RPBE predicts that O at a vacancy of Au near Au on Al's site in gold dialuminide (AuAl2) (space group Fm-3m) (remark: not checked against measurements) has a formation energy relative to that of interstitial O next to a vacancy of Al of -0.90 eV.